Calculated properties

[PET-MAD-S 1.6+D3(BJ) (machine-learned potential)] monoclinic BiSb3Se4Te2 [#8]: bulk modulus = 35 GPa
[GGA-PBEsol] tetragonal Al8In [#139]: bulk modulus = 74 GPa
[PET-OMat-S (machine-learned potential)] orthorhombic InAl3Ru4Mg8 [#44]: bulk modulus = 82 GPa
[GGA-PBEsol] orthorhombic Al5CuRh6 [#65]: bulk modulus = 214 GPa
[GGA-PBEsol] Au4In2Sb [R-3m]: bulk modulus = 79 GPa
[EAM (force field)] tetragonal CuAg5 [#123]: bulk modulus = 110 GPa
[PET-OMat-S (machine-learned potential)] monoclinic PtCoB2 [#12]: bulk modulus = 258 GPa
[GGA-PBEsol] tetragonal Ag4YLa5 [#123]: bulk modulus = 49 GPa
[GFN1-xTB (tight binding)] trigonal GeSi3C3Sn [#156]: bulk modulus = 139 GPa
[MACE-MPA-0 (machine-learned potential)] Na2AgCl3 [Fmmm]: bulk modulus = 26 GPa
[PET-OMat-S (machine-learned potential)] orthorhombic Cu2Pt3Fe [#65]: bulk modulus = 181 GPa
[SevenNet-0 (machine-learned potential)] orthorhombic Cu2Sr4O4BrClI2 [#38]: bulk modulus = 20 GPa
[PET-MAD-S 1.6 (machine-learned potential)] orthorhombic IrBaP [#64]: bulk modulus = 92 GPa
[PET-OMat-S (machine-learned potential)] orthorhombic CoVZr [#74]: bulk modulus = 157 GPa
[PET-OMat-S (machine-learned potential)] tetragonal VTaNb2Ge4Sb4 [#107]: bulk modulus = 118 GPa
[PET-OMAD-S (machine-learned potential)] trigonal SnPb5S3Se3 [#156]: bulk modulus = 52 GPa